First-principles data

With r²SCAN, we obtain for cubic BaOsO3 a site magnetic moment (max.) of 0.85 μ_B, a magnetization of 0.00 T, an abs((N_↑ − N_↓)/(N_↑ + N_↓)) at EF of 0.00 % and an energy change from FM to the most stable non-FM ordering of -7 meV per magnetic atom.

Calculations on tetragonal V3O4 (vanadium oxide) (space group I4_1md) with HSE06 yield a ΔEf of -2.62 eV per atom.

With r2SCAN+rVV10, we obtain for a triclinic Cs10CrO5(N3)5F(101) slab (space group P1) (no spin) (remark: perhaps lowered by a distortion) a surface energy γ of 0.25 J/m2.

With r²SCAN, we obtain for trigonal Co2Hf2NbN5 (cobalt hafnium niobium nitride) (space group P-3m1) an average volume per atom of 12.7 Å^3/atom.

Calculations on BaFe2N4 (space group P6322) with the learned potential PET-OMATPES, at its own relaxed structure and not DFT's yield a mean atomic volume of the MLFF-optimized structure of 14.80 Å^3/atom, a MLIP formation energy (MLIP-relaxed structures) of -0.169 eV per atom and an energy relative to competing phases from a machine-learning potential at its own optimized geometries of 185 meV atom⁻¹.

Calculations on LiFeSe2 (space group Cm) with r2SCAN+rVV10 yield a ΔEf of -0.73 eV per atom.

With r2SCAN+rVV10, we obtain for the (10-1) face of monoclinic KHgSn intermetallic (space group C2/m) a work function of 2.25 eV.

Calculations on orthorhombic Ca3LaNi2Co2N4 (space group Cmm2) (double counting: fixed, bands: r2scan, kelvin: 600) with r2SCAN+DMFT at 600 K with a fixed double counting yield a magnetic-ion share of the DMFT DOS at the gap edge where that share is smaller (0 if gapless or if a wide band sets the gap) of 0.00 %.

With r²SCAN, we obtain for the (210) surface of ScZrFe4 (space group F-43m) a surface energy γ of 2.40 J/m2.

Calculations on tetragonal MnRu3Si6 (manganese ruthenium silicide) (space group P-4c2) (double counting: fixed, bands: pbesol, kelvin: 600) with PBEsol+DMFT at 600 K with a fixed double counting yield a magnetic-ion share of the DMFT DOS at the gap edge where that share is smaller (0 if gapless or if a wide band sets the gap) of 0.00 %.

With G0W0@r2SCAN, we obtain for trigonal Rb2K2TiSiF12 (space group P-3m1) a lowest direct r2SCAN+G0W0 bandgap of 9.72 eV and an Eg,dir − Eg (G0W0 on r2SCAN) of 0.00 eV.

With r²SCAN, we obtain for orthorhombic MnCo3Ni4Ge4 (manganese cobalt nickel germanide) (space group Pnnm) a density ρ of 8.88 g cm⁻³, a formation energy ΔEcp relative to the most competing phases of 122 meV atom⁻¹, an E_coh per atom of 4.42 eV per atom and a density of states at the Fermi level of 0.46 per eV per atom.

With r²SCAN, we obtain for monoclinic BeCN2 (space group Pc) an elastic shear modulus of 72 GPa and a Young's modulus of elasticity of 176 GPa.

Calculations on monoclinic Fe3O5 (iron oxide) (space group P2_1/c) with r2SCAN+U yield a site magnetic moment (max.) of 3.91 μ_B, a magnetization of 0.00 T and an energy change from FM to the most stable non-FM ordering of -181 meV per magnetic atom.

With r²SCAN, we obtain for the (100) surface of Y6Fe3Ni (space group Amm2) a surface energy γ of 1.17 J/m2.

Calculations on monoclinic CoPd7Ga4 intermetallic (space group Pm) with r²SCAN yield a site magnetic moment (max.) of 1.75 μ_B, a magnetization of 0.00 T, an abs((N_↑ − N_↓)/(N_↑ + N_↓)) at EF of 0.00 % and an energy change from FM to the most stable non-FM ordering of -11 meV per magnetic atom.

Calculations on orthorhombic Na4Li7Cu3SnTe9 (space group C222_1) with r²SCAN yield an elastic shear modulus of 16 GPa and a Young's modulus of elasticity of 40 GPa.

With r²SCAN, we obtain for triclinic MnAl2Sn intermetallic (space group P-1) a site magnetic moment (max.) of 3.34 μ_B, a magnetization of 0.00 T, an abs((N_↑ − N_↓)/(N_↑ + N_↓)) at EF of 0.00 % and an energy change from FM to the most stable non-FM ordering of -85 meV per magnetic atom.

With r²SCAN, we obtain for orthorhombic BaMn3S4 (barium manganese sulfide) (space group Ama2) a density ρ of 3.65 g cm⁻³, a formation energy ΔEcp relative to the most competing phases of 39 meV atom⁻¹ and an E_coh per atom of 4.37 eV per atom.

With r²SCAN, we obtain for ZrNb2N2 (space group P63/mmc) an average volume per atom of 13.0 Å^3/atom.

With r2SCAN+rVV10, we obtain for BiScSnO5 (space group Cmc21) a density ρ of 6.33 g cm⁻³, a formation energy ΔEcp relative to the most competing phases of 144 meV atom⁻¹ and an E_coh per atom of 5.31 eV per atom.

With r2SCAN+U+rVV10, we obtain for orthorhombic VAsO4F (space group Pmmn) an average volume per atom of 13.3 Å^3/atom.

Calculations on the (110) face of tetragonal MnFe3PdB4 (manganese iron palladium boride) (space group P4_2mc) with r²SCAN yield a work function of 4.87 eV.

Calculations on trigonal Cu2Ni2O5 (copper nickel oxide) (space group P3m1) with r2SCAN+U yield a density ρ of 6.00 g cm⁻³, a formation energy ΔEcp relative to the most competing phases of 134 meV atom⁻¹ and a density of states at the Fermi level of 0.34 per eV per atom.

With PBEsol+DMFT at 600 K with U = 9 eV and a fixed double counting, we obtain for trigonal NaZr2TiSe6 (sodium zirconium titanium selenide) (space group P-31m) (u: 9.0, double counting: fixed, bands: pbesol, kelvin: 600) a magnetic-ion share of the DMFT DOS at the gap edge where that share is smaller (0 if gapless or if a wide band sets the gap) of 0.00 %.

With r²SCAN, we obtain for the (111) face of orthorhombic Zn2Ti3O8 (zinc titanium oxide) (space group Cmce) a surface energy γ of 1.12 J/m2.

Calculations on triclinic Sr2LuYAl2Ti2O12 (space group P1) with r²SCAN yield a density ρ of 5.92 g cm⁻³, a formation energy ΔEcp relative to the most competing phases of 46 meV atom⁻¹ and an E_coh per atom of 6.63 eV per atom.

Calculations on an orthorhombic BiSbSe3(100) slab (space group Pnma) with r2SCAN+rVV10 yield a surface energy γ of 0.23 J/m2.

Calculations on monoclinic CuNb2O6 with r²SCAN yield a ΔEf of -2.42 eV per atom.

Calculations on rhombohedral Y9Sb7O24 (space group R3m) with diffusion Monte Carlo on cohesion (with LDA's fixed nodes) yield a DMC cohesive energy of 5.90 eV per atom.

Calculations on triclinic Mg3Mn2N4 (magnesium manganese nitride) (space group P1) with r²SCAN yield a site magnetic moment (max.) of 2.87 μ_B, a magnetization of 0.00 T and an energy change from FM to the most stable non-FM ordering of -131 meV per magnetic atom.

Calculations on rhombohedral Li3MnBiTe (lithium manganese bismuth telluride) (space group R-3m) with r2SCAN+rVV10 yield a site magnetic moment (max.) of 4.36 μ_B, a magnetization of 0.00 T and an energy change from FM to the most stable non-FM ordering of -70 meV per magnetic atom.